{"formula": "clean m-HfO₂(001)", "case": "surface Hf atom (bonded to 5 O, and to Cl of the adsorbate; 0.9 Å below the adsorbate-free surface's top heavy atom) beside intact adsorbed Si2Cl6, coverage 0.95 per nm²", "xc": "r2SCAN on r2SCAN+rVV10 geometries", "remark": "the surface is metastable, as it has a lower form; at best metastable, as a reacted form is lower", "Q_Bader of Hf (ground state) [e]": 2.59, "net Bader charge of the core-ionized hafnium atom, core-hole charge included [e]": 2.71}
{"formula": "a 2-atom Ti cluster on bare tetragonal W2N(001), of the β-Mo2N type", "case": "lowest form found, unreacted with the surface", "xc": "PBEsol", "remark": "the same calculation in r2SCAN+rVV10 missed its lab check; the intact adatom is only metastable; rests on an intact structure that is metastable against reacting with the surface; the surface is metastable, as it has a lower form", "cluster binding energy per atom vs. separated adatoms on the surface (positive = bound) [eV]": 0.17, "energy required to detach a single atom from the cluster onto the bare surface as an isolated adatom [eV]": 0.34}
{"formula": "beta-Si₃N₄", "case": "Ge–Ge complex (Ge_Si–Ge_Si), charge -2, atom: Ge with 3 N at 1.95 to 2.00 Å, part of the defect", "xc": "HSE06 ΔSCF on r2SCAN geometries", "remark": "such values missed their lab check", "Ge 2p binding energy minus that of germanium substituting for silicon in charge state 0 [eV]": -2.80}
{"formula": "gas-phase proton-transfer reaction SiH₂ClF + HF → SiH₂F₂ + HCl", "xc": "transition-state theory with Eckart tunneling on PBE0-D3(BJ)//ωB97X-D3(BJ)", "remark": "the same calculation in ωB97M-V missed its lab check on rates", "log₁₀ of the second-order rate constant (cm³ molecule⁻¹ s⁻¹) in the infinite-pressure limit at 100 °C": -25.6, "log₁₀ of the second-order rate constant (cm³ molecule⁻¹ s⁻¹) in the infinite-pressure limit at 200 °C": -22.9, "log₁₀ of the second-order rate constant (cm³ molecule⁻¹ s⁻¹) in the infinite-pressure limit at 300 °C": -21.1, "log₁₀ of the second-order rate constant (cm³ molecule⁻¹ s⁻¹) in the infinite-pressure limit at 400 °C": -19.9}
{"formula": "AlMe2(OiPr) adsorbed on bare GaN(10-10)", "case": "coverage 1.01 per nm², intact", "xc": "r2SCAN+rVV10", "remark": "at best metastable, as a reacted form is lower in r2SCAN+rVV10", "d_min(O_ads-Ga_surf) [angstrom]": 1.93, "d_min(Al_ads-N_surf) [angstrom]": 1.93, "largest-magnitude change in Al-O bond length on adsorption (signed) [angstrom]": 0.160, "largest-magnitude change in C-O bond length on adsorption (signed) [angstrom]": 0.047, "largest-magnitude change in Al-C bond length on adsorption (signed) [angstrom]": 0.029}
{"formula": "amorphous oxide with a metal composition of In:Ga:Zn = 5:1:6", "case": "O atom (of a hydroxyl; neighbours Zn at 2.02 Å (which has 4 O), In at 2.12 Å (5 O), In at 2.37 Å (6 O); H at 0.972 Å; 0.97 Å from the defect) at two interstitial H from a split H2 (charge 0; as one H on metal and a hydroxyl; the metals nearest to either H are Zn at 1.7 Å, Zn at 1.8 Å, In at 2.7 Å, Zn at 2.7 Å and Zn at 2.7 Å)", "xc": "r2SCAN", "remark": "such values missed their lab check; a learned potential made the glass", "¹⁷O quadrupolar coupling constant C_Q [MHz]": -6.08, "η_Q": 0.24}
{"formula": "initially bare Cu(110), then modified (added N: 2.8 per nm²)", "case": "recoil ejection of N from the surface, kick along the outward normal to the N atom, which has 4 N-Cu bonds to the surface and lies 0.02 Å below the highest atom, 0.72 nm² cell at 0 K, one trajectory after a recoil of 5.247 eV", "xc": "r2SCAN molecular dynamics", "change in potential energy ΔU at t = 110.26 fs [eV]": 4.95}
{"formula": "Ti2AlN", "sg": "P63/mmc", "case": "C trapped at a vacancy of Al, C next to 3 Ti and 2 Al", "xc": "r2SCAN", "C LVM energy (lowest of 3 modes, fixed host) [meV]": 29, "C LVM energy (middle of 3 modes, fixed host) [meV]": 55, "vibrational quantum hν of C in a rigid host (stiffest of three modes) [meV]": 61}